PBEsol gives As5 Cu4 U2 (101) (I4/mmm, tetragonal) (11.7 Å film) a surface energy of 1.23 J/m^2.
r2SCAN+rVV10 gives Al1 Rh1 Ru1 Ti1 (110) (F-43m, cubic) (8.5 Å film) a work function Φ of 4.55 eV.
HLE16 predicts that neutral Sn on the Sb site in As3 Cd2 Sb1 Sn2 (C2, monoclinic) (32-atom cell) (remark: doubtful) has a net magnetic moment of the simulation cell (spin only) of 1.007 Bohr magnetons.
BLYP predicts that a neutral Sb self-interstitial in Ba1 Ir1 O6 Sb1 (P312, trigonal) (27-atom cell, from the pure elements) (remark: doubtful: it includes the strain energy of another functional's geometry) has a formation enthalpy of 0.74 eV.
CAM-B3LYP gives Co1 F6 Li2 Mg1 (R3, rhombohedral) a net spin moment of 0.30 μB per atom.
r2SCAN predicts that Cs4 Fe2 O5 (C2/c, monoclinic) (remark: not the ground state) has an a-axis length of 7.429 angstrom, a b-axis lattice constant of 18.20 angstrom and a unit cell dimension c of 7.715 angstrom.
HSE06 predicts that the (001) surface of TaNb4Se2S2 (C2/m) (13.9 Å film) has a calculated electronic band gap of 0.00 eV.
LDA gives a neutral La self-interstitial in Bi1 La14 Mg1 (P4/mmm, tetragonal) (32-atom cell) a DOS near E_F (about ±0.4 eV) of 1.396 states/eV per atom.
r2SCAN gives Al2 Ba1 O4 (P21/m, monoclinic) an onset energy of strong light absorption (abs. coeff. 10/μm) of 5.353 eV, a spectral reflectance at 589 nm of 9.163 %, a 589 nm refractive index of 1.868, a k at 589 nm of 0.000, a 193 nm refractive index of 2.102 and a k at 193 nm of 0.280. Measurements on Al2 Ba1 O4 (P63) find a refractive index of 1.683 (at 589 nm).
r2SCAN predicts that Li substituting for Nb in NbRu2Al (Fm-3m) (25% Li) has a DOS near E_F (about ±0.4 eV) of 0.583 states/eV per atom.
r2SCAN predicts that a Bi-on-Ta substitution in N1 Ta1 V1 (P3m1, trigonal) (1 in 9) has a substitution energy E_sub of 4.54 eV.
HSE06 predicts that Au1 N1 Sr2 (11-20) (R-3m, rhombohedral) (7.6 Å film) has an ionisation energy of 2.96 eV.
r2SCANh predicts that Ba1 O3 Ti1 (C2221, orthorhombic) has a calculated largest energy gap near the Fermi level of 3.355 eV and a calculated energy of the lowest unoccupied state relative to the highest occupied state of 3.355 eV. As measured, Ba1 O3 Ti1 (tetragonal, P4mm) has a band gap of 3.3 eV.
SCAN+rVV10 predicts that a neutral Ni self-interstitial in Au8 Ba1 Ni4 (I4/mmm, tetragonal) (26-atom cell, from the pure elements) (remark: doubtful: it includes the strain energy of another functional's geometry) has a formation enthalpy of 2.08 eV.
r2SCAN predicts that Hf1 S3 Te1 Zr1 (P-3m1, trigonal) has a DOS near E_F (about ±0.4 eV) of 0.253 states/eV per atom.
PBEsol predicts that Au1 Cu4 Er1 (F-43m, cubic) has a DOS near E_F (about ±0.4 eV) of 1.199 states/eV per atom, a spin polarization near E_F of -60.32 % and a max. atomic spin moment m_s of 2.598 Bohr magnetons.